Calculated properties

CeCo2Si2 (space group I4/mmm), ISPIN = 1
functional: DFT-r2SCAN
shear modulus: 97 GPa
Young modulus: 237 GPa

Lu2AsO2 (space group I4/mmm), no spin
functional: DFT-r2SCAN
shear modulus: 30 GPa
Young modulus: 80 GPa

YOsIrB2 (space group C2/c)
functional: DFT-r2SCAN
shear modulus: 55 GPa
Young modulus: 153 GPa

TaCuSi (space group Pnma), ISPIN = 1
functional: DFT-r2SCAN
shear modulus: 108 GPa
Young modulus: 276 GPa